Calculated properties

Task: estimate the ωB97M(2) with measured sublimation enthalpies result for the reaction MoH2Cp2(g) + 20 N2O(g) → Mo(s) + 10 CO2(g) + 6 H2(g) + 20 N2(g) (remark: the same calculation in ωB97M-V missed its lab check).
Answer: reaction enthalpy at 298 K -60.31 eV